DFT results

Crystal, Space group, Theory, Result
C11H10N4O3, P-1, r2SCAN+rVV10, compression modulus 18 GPa
Bi2 K2 Pa1 S6, C2/m, r2SCAN+rVV10, Pa-projected spin moment magnitude from a calculation with spin-orbit coupling 0.81 μ_B; total spin magnetization with SOC 0.90 μB per formula unit
Al1 Ca1 H1 Si1, P3m1, r²SCAN, average Bader volume of Ca 14.2 Å3; average Bader volume of Al 7.6 Å3; average Bader volume of Si 37.7 Å3; average Bader volume of H 10.3 Å3
Ac2AuO2, I4/mmm, r²SCAN, E_form -2.71 eV per atom
Ag2CuSiTe4, I-4, r2SCAN+rVV10, occupation n_4d per Ag atom 9.8; mean energy of the filled silver 4d states measured from the Fermi level -4.08 eV; occupation n_3d per Cu atom 9.8; mean energy of the filled copper 3d states measured from the Fermi level -2.42 eV; occupation n_3p per Si atom 2.5; occupation n_5s per Te atom 1.8
Co9 Hf2 Sc1, R-3m, r²SCAN, ρ_calc 9.79 g/cm3
N2 P1 Ti3, P6_3/mmc, r²SCAN, imaginary part of the interband dielectric function at 0.5 eV 69; imaginary part of the interband dielectric function at 0.75 eV 50; imaginary part of the interband dielectric function at 1 eV 50; imaginary part of the interband dielectric function at 1.25 eV 62; imaginary part of the interband dielectric function at 1.5 eV 39; imaginary part of the interband dielectric function at 2 eV 15
Cs2 Ni1 O12 Pu3, R-3m, r2SCAN shifted to the HSE06 gap, "refractive index perpendicular to the c axis at 589 nm 2.65; n (E ∥ c, λ = 589 nm) 2.43"